Computed values

We ran DFT (r2SCAN) on AlB2-type HfB2 (ε_biax = +2.25% in the (10-10) plane) and found that its lowest optical-branch frequency at the BZ center (negative for an imaginary mode) is 407.5 cm^-1.
When tetragonal LiMg2NTe (P4/mmm) is calculated with PET-OMAD-S (machine-learned potential), the lowest optical-branch frequency at the BZ center (negative for an imaginary mode) is 141.1 cm^-1, the lattice thermal conductivity at 300 K, averaged over x, y and z is 5.729 W/m-K, the 300 K lattice thermal conductivity (LTC) transverse to the c axis is 6.600 W/m-K, the lattice thermal conductivity in the c direction at 300 K is 3.988 W/m-K and the mean κ_lat of the monoisotopic crystal at T = 300 K is 5.964 W/m-K.